Simulation summary

formula; space group; case; functional; remark; result
SnZrS₂Se₂; P3m1; (0001) plane strained biaxially by +2.4%; r2SCAN+D3(BJ); -; "hole mass (harmonic mean over directions) 0.680 m_e; energy relative to the unstrained cell 12.33 meV/atom; mean in-plane stress, positive in tension 3.303 GPa"
wolframite TaInO₄; -; uniaxially strained by -3% along [100], zero transverse strain; vdW-DF2; doubtful; hole mass (harmonic mean over directions) 2.109 m_e
C14H4S12; P-1; -1% biaxial strain in the (001) plane; mTASK; doubtful; hole mass (harmonic mean over directions) 2.387 m_e
InNiF3; Pm-3m; -; DFT-HSE06; -; "hole mass (harmonic mean over directions) 1.376 m_e; largest spin moment on one atom 1.800 μB"
AuSrO₂; C2/m; uniaxially strained by -1.5% along [010], zero transverse strain; mBJ; -; hole mass (harmonic mean over directions) 0.824 m_e
C5FeO5; C2/c; at 2 GPa; r2SCAN+D3(BJ); doubtful; hole mass (harmonic mean over directions) 5.460 m_e
TaNO₂F₆; C2/m; -; r2SCAN+D3(BJ); doubtful; hole mass (harmonic mean over directions) 6.839 m_e
Ga₂Sc₂YN₅; R3m; -; DFT-PBEsol; -; hole mass (harmonic mean over directions) 0.521 m_e